| crystal | symmetry | system | theory | remark | result |
|---|---|---|---|---|---|
| H3PO4 attack on an InCl2(H2O)-NH2 cluster representing InN with In–N bond rupture in aqueous medium | - | 1 M etchant, 3 more waters treated explicitly, bond from the metal to the incoming group forms first | r²SCAN-D4/SMD//B3LYP-D4 | this method missed its lab check; the metal has fewer neighbors than in many solids, so may react far more easily than its film; the metal may hold too few waters; ωB97M-V's barriers on metals are below measured ones | Gibbs energy of activation at 25 °C taken as the largest increase from the reactants or any preceding minimum 65.9 kJ mol⁻¹; log10 of the per-bond transition state theory rate in s⁻¹ at 25 °C in 1 M etchant 1.3 |
| bare Si(100) in the p(2×2) buckled-dimer reconstruction | - | Cl atom (in Cl2MoO; bonded to Mo; Cl-Mo 2.23 Å) of reacted MoOCl4 (split into Cl2MoO (on Si) and 2 × Cl (on Si)), at a coverage of 0.85/nm² | r²SCAN on r²SCAN+rVV10 geometries | other products may be lower; less sure, as electrons probably drifted into a level that the hole pulls down | atoms-in-molecules (AIM) charge on Cl with the core vacancy present and its charge counted 0.09 e; core-hole-induced increase in the adsorbate's Bader electron count (overestimates CT) 0.51 |
| conversion of [Hf(OH)2(H2O)6]²⁺ to [Hf(H3SiO4)(OH)(H2O)5]²⁺ in water with uptake of one H4SiO4 and loss of 2 H2O | - | ligand, in any protonation state: silicate | LC-ωPBE-D3(BJ)/SMD//B3LYP-D4 with no outer waters | not checked against measurements, and ωB97M-V/SMD's mean absolute error on binding constants is 8.1 log units | log10(K_eq) at T = 25 °C 6.1 |
| amorphous HfO2 with 6.7×10¹⁴ OH/cm² | - | reaction O-H* + HfCp2Cl2 → O-Hf(C5H5)Cl2* + CpH (HfCp2Cl2 = dichlorobis(cyclopentadienyl)hafnium) at a full inhibitor layer of butanethiol (bound by BuSH + OH* → C4H9S* + H2O; 3.3 per nm²), 1.19 nm² supercell | optB88-vdW//r²SCAN+rVV10 | not checked against measurements; a surface atom is drawn up, over an unknown barrier; one patch of a glass that a learned potential made | reaction energy with the products still adsorbed, referenced to the separated reactants 0.01 eV; energy of the separated products relative to the separated reactants 0.31 eV |
| alpha-calcium difluoride | - | H_F defect | DD-RSH-CAM | - | nearest-neighbour H–F distance, charge state +2 1.10 Å; off-centre displacement of the H atom at charge +2 1.44 Å; nearest-neighbour H–Ca distance, charge state 0 2.37 Å; off-centre displacement of the H atom at charge 0 0.01 Å; nearest-neighbour H–Ca distance, charge state -2 2.46 Å; off-centre displacement of the H atom at charge -2 2.23 Å |
| MgCp2 adsorbed on bare MgO(100) | - | coverage 0.71 per nm², intact | r²SCAN+rVV10 | - | nearest nonbonded approach of adsorbate C to surface Mg 3.05 Å; largest adsorption-induced change in Mg-C bond length 0.013 Å |
| LaRe2Si2 | Imma, orthorhombic | relaxed using the r2SCAN functional, a the shortest axis and c the longest | HSE06 + Boltzmann transport with a constant mean free path | not checked against measurements | three-axis average of the transverse orbital MR at a field-mean free path product of 100 T nm 1.8 %; three-axis average of the transverse orbital MR at a field-mean free path product of 1000 T nm 52 %; three-axis-averaged longitudinal orbital magnetoresistance at Bλ = 100 T·nm 0.86 %; three-axis-averaged longitudinal orbital magnetoresistance at Bλ = 1000 T·nm 19 % |
| ruthenium cluster (n = 4) on a bare TiN(100) substrate | - | prior to any reaction with the substrate | RPBE | the same calculation in r2SCAN+rVV10 missed its lab check | energy of the heaped or upright form less the flat-lying form 0.14 eV |
| wurtzite-type AlN with erbium substituted on 41.7% of the cation sites | - | 0 GPa, Al28Er20N48 quasirandom supercell, single configuration | r²SCAN | - | ε_11^S (static, ⊥ c) 10.34; static dielectric constant along c at fixed strain 13.24 |
| a-ZrO2 on a-Al2O3 | - | O atom (bonded to 1 Al at 1.84 Å and 2 Zr at 2.06 to 2.10 Å; 1.7 Å from the defect's centre; 1.3 Å into the amorphous ZrO2 from the interface) at an O vacancy (charge +2; 1.7 Å into the amorphous ZrO2 from the interface) in a stack | PBEsol ΔSCF on HSE06 geometries | atoms' shifts narrowly missed their lab check; one small model of the interface; includes a wider rearrangement of the stack | O 1s CLS vs. mean BE inside defect-free a-ZrO2 0.81 eV; initial-state O 1s CLS vs. the mean line of the defect-free a-ZrO2 interior 0.48 eV; O 1s binding energy shift arising from final-state effects, relative to the average line inside the amorphous ZrO2 in the absence of the defect 0.33 eV |
| gaseous Ni(CO)3(PMe3) | - | name: tricarbonyl(trimethylphosphine)nickel | binary-encounter-Bethe (BEB) theory on Hartree-Fock orbitals with an ωB97M-V threshold | not checked against measurements; its ionization threshold is unsure; Hartree-Fock's electronic state may differ from DFT's | total ionization cross section at an incident electron energy of 50 eV 18.9 Å²; total ionization cross section at an incident electron energy of 70 eV 21.1 Å²; total ionization cross section at an incident electron energy of 100 eV 21.6 Å²; total ionization cross section at an incident electron energy of 200 eV 18.6 Å²; total ionization cross section at an incident electron energy of 500 eV 11.8 Å²; total ionization cross section at an incident electron energy of 1000 eV 7.39 Å² |
| the aqueous equilibrium [TiO(C2O4)(OH)2]²⁻ + C2H2O4 ⇌ [Ti(C2O4)2(OH)2]²⁻ + H2O | - | ligand, in any protonation state: oxalate | LC-ωPBE-D3(BJ)/SMD//B3LYP-D4 with no outer waters | not checked against measurements, and ωB97M-V/SMD's mean absolute error on binding constants is 8.1 log units | log10(K_eq) at T = 25 °C 17.0 |
| titanium disilicide | Fddd, orthorhombic | silicon atoms randomly occupying titanium lattice sites, 11.9 defects per 100 lattice sites, i.e. 36% of the Ti sublattice, static lattice, directionally averaged | LDA + Kubo-Greenwood on PBEsol geometries | not checked against measurements; the lattice partly rebuilt itself on relaxing; a cell changed shape, which a film might not allow; not fully relaxed | residual electrical resistivity 123 μΩ-cm; residual resistivity per unit defect concentration 10 μΩ cm per % of sites |
| Rh2Si | Pnma, orthorhombic | atomic site-swapping disorder, LRO parameter 0.74, ordered = 1, random = 0 | GGA-PBEsol | the perfect host distorts too | crystal density 9.78 g/cm^3; ΔV/V_0 vs. the defect-free crystal with equal site count (uncertainty ≥ 0.5 percentage points) 2.0 % |
| Ta2Si | I4/mcm | off-center N on Si's site | RPBE | not checked against measurements | E_f − E_f,min for N sites, Ta-rich limit bounded by zero native defect formation energy 0.00 eV; E_f − E_f,min for N sites, Si-rich limit bounded by zero native defect formation energy 3.33 eV; formation energy relative to the most stable N site, at the midpoint of the chemical potential range 1.43 eV |
| bare anatase TiO2 (001) slab | - | etch step CF4(g) → CF3 (on 1 O and 1 Ti) + F (on 1 Ti) (CF4 breaking its C-F bond), 1.28 nm² surface cell | RPBE//r²SCAN+rVV10 | not checked against measurements; a higher saddle may lie on the way; the saddle covers only a later part of the step; the saddle covers only part of the step | reverse activation energy 3.68 eV |